{"compound": "Nb", "space_group": "Im3̄m, #229", "system": "cleavage through a sheet of interstitial H in the (110) plane, 3.24 H atoms/nm² (1 per 4 primitive surface cells), charge-neutral supercell, cleaved between atomic layers 2.34 Å apart", "method": "r²SCAN", "remark": "not checked against measurements", "rigid ΔW_sep per H atom (doped minus pure crystal) [eV]": -0.16, "critical cleavage stress σ_c for rigid separation [GPa]": 27.3, "relative change in cohesive strength (peak traction) vs. the pure crystal [%]": 7.7}